When an ultrathin sheet of B2PN is calculated with LDA (remark: doubtful: the cell and its end members may not have kept one structure), the energy of mixing from BN and BP as such sheets is 408.3 meV/atom.
When an ultrathin sheet of B3P2N is calculated with GFN1-xTB (tight binding) (remark: doubtful: the cell and its end members may not have kept one structure), the energy of mixing from BN and BP as such sheets is 115.8 meV/atom.